{"formula": "AlAg₂Ba", "sg": "Cmcm, No. 63", "xc": "MACE-MPA-0 (machine-learned potential)", "ΔHf [eV atom⁻¹]": -0.2}
{"formula": "Hf₇P₃", "sg": "P6₃mc, No. 186", "xc": "r²SCAN", "ΔHf [eV atom⁻¹]": -0.9}
{"formula": "Cu₅FCl₄", "sg": "I4/mmm, No. 139", "xc": "GFN1-xTB (tight binding)", "volume [Å³ per atom]": 17}
{"formula": "Al₇Mo₆", "sg": "R3̄m, No. 166", "case": "+2% axial strain in the [0001] direction", "xc": "GGA-PBEsol", "volume [Å³ per atom]": 15}
{"formula": "AuGeSb", "sg": "F4̄3m, No. 216", "xc": "r2SCAN-L", "volume [Å³ per atom]": 24}
{"formula": "MnVSe3", "sg": "P21/m", "case": "+0.75% biaxial strain in the (001) plane", "xc": "HSE12s", "total magnetic moment per atom [μB/atom]": 0.0}
{"formula": "Hg₄CdZnS₂Se₄", "sg": "Cm, No. 8", "case": "(100) in-plane biaxial strain of +4.5%, no out-of-plane cell relaxation", "xc": "vdW-DF2", "total energy per atom referenced to zero strain [meV atom⁻¹]": 28.75, "average in-plane stress (tensile positive) [GPa]": 3.059}
{"formula": "cadmium(II) bromide", "sg": "I4̄2d, No. 122", "xc": "HSE", "computed smallest valence-to-conduction band gap at the same k-point [eV]": 3.860, "measured": "CdBr2 (R-3m): band gap = 4.5 eV"}
{"formula": "ZnHg₃STe₃", "sg": "R3m, No. 160", "xc": "Stillinger-Weber (force field)", "second-order elastic constant C44 [GPa]": 14.72, "polycrystalline Poisson's ratio ν (Hill average)": 0.350, "aggregate compressional wave velocity VP [km s⁻¹]": 3.089, "polycrystalline shear wave velocity [km s⁻¹]": 1.483, "Debye temperature from elastic constants [K]": 159.9}
{"formula": "Nb₂Au₂SeS₅", "sg": "Cm, No. 8", "xc": "MS-B86bl", "remark": "doubtful: it includes the strain energy of another functional's geometry", "ΔHf [eV atom⁻¹]": -0.5}
{"formula": "diarsenic trisulfide", "sg": "P1̄, No. 2", "case": "(001) in-plane biaxial strain of +2%, no out-of-plane cell relaxation", "xc": "rev-vdW-DF2", "direction-averaged hole mass mh (harmonic mean) [m_e]": 1.260, "total energy per atom referenced to zero strain [meV atom⁻¹]": 2.947, "average in-plane stress (tensile positive) [GPa]": 0.998}
{"formula": "AgNiSr₂", "sg": "P6₃/mmc, No. 194", "xc": "MACE-MPA-0 (machine-learned potential)", "second-order elastic constant C44 [GPa]": 7.23, "polycrystalline Poisson's ratio ν (Hill average)": 0.300, "aggregate compressional wave velocity VP [km s⁻¹]": 2.919, "polycrystalline shear wave velocity [km s⁻¹]": 1.559, "Debye temperature from elastic constants [K]": 160.5}